Ni5RhIn3Sn3 [Pmm2]
functional: r2SCAN
energy of formation: -0.26 eV/atom

ThCr2Si2O8 [P422, #89]
functional: r2SCAN+U
energy of formation: -2.85 eV/atom

Mo2Ag2O7 [P-1, #2]
functional: r2SCANh
energy of formation: -1.57 eV/atom

Ca2Pt2Ge [C2/c]
functional: r2SCAN
energy of formation: -1.03 eV/atom

W8ScN [P4/nmm, #129]
functional: r2SCAN
energy of formation: -0.35 eV/atom

Na7Bi3O10 [P-1]
functional: r2SCAN+D3
energy of formation: -1.54 eV/atom

CoNiGe [P63/mmc]
functional: r2SCAN
energy of formation: -0.13 eV/atom

gurimite (V2Ba3O8)
functional: r2SCANh
energy of formation: -3.16 eV/atom

B3AsO6 [P31m, #157]
functional: r2SCAN+rVV10
energy of formation: -2.01 eV/atom

TaPaCs2Te6 [Fm-3m, #225]
functional: r2SCAN+rVV10
energy of formation: -0.84 eV/atom

Pt3Ni2La [P6/mmm, #191]
functional: PBE
energy of formation: -0.67 eV/atom

Li3BiF6 [Cc]
functional: r2SCAN
energy of formation: -2.90 eV/atom

CsSrI3 [Cmcm]
functional: vdW-DF3-opt2
energy of formation: -1.71 eV/atom

IrOs5Ta2B [P4/nmm, #129]
functional: r2SCAN
energy of formation: -0.36 eV/atom

TlLiTe [Pnma, #62]
functional: r2SCAN+rVV10
energy of formation: -0.74 eV/atom

Ni12Si7 [R-3m, #166]
functional: PBE
energy of formation: -0.29 eV/atom

Mg3BeB5 [P-62m]
functional: PBE
energy of formation: 0.04 eV/atom

Ti3K2Cs2F13 [P4/mmm, #123]
functional: r2SCAN+U
energy of formation: -3.42 eV/atom

Eu2O6S [C2/c, #15]
functional: PBE
energy of formation: -2.33 eV/atom

AgRbO2 [Pmmm, #47]
functional: r2SCAN+rVV10
energy of formation: -0.79 eV/atom

TlSe-type TlInS2 [I4/mcm]
functional: r2SCAN
energy of formation: -0.69 eV/atom

PdMnAs [P-62m, #189]
functional: PBE
energy of formation: -0.22 eV/atom

Cr3InCa2O8 [R-3m, #166]
functional: r2SCAN+U
energy of formation: -2.54 eV/atom

FeAgK2I6 [P21/c, #14]
functional: r2SCAN+rVV10
energy of formation: -0.82 eV/atom

RhAu2CuO4 [C2/m, #12]
functional: r2SCAN
energy of formation: -0.56 eV/atom

Sb2TeS [P21/m]
functional: vdW-DF-cx
energy of formation: -0.14 eV/atom

B2 YAu [Pm-3m]
functional: PBE
energy of formation: -0.88 eV/atom

AsO2 [Pnma, #62]
functional: r2SCANh
energy of formation: -1.24 eV/atom
measured: As2O4 (phase not stated): formation enthalpy -189.7 kcal/mol (298 K)

BiBO3 [P6322, #182]
functional: r2SCAN+rVV10
energy of formation: -2.00 eV/atom

Tl2RbCsI6 [Fm-3m, #225]
functional: r2SCAN+rVV10
energy of formation: -0.94 eV/atom

NbNa2F6 [P42/mnm, #136]
functional: PBE
energy of formation: -2.95 eV/atom

Fe2NaOF5 [Imm2, #44]
functional: PBE+U
energy of formation: -2.51 eV/atom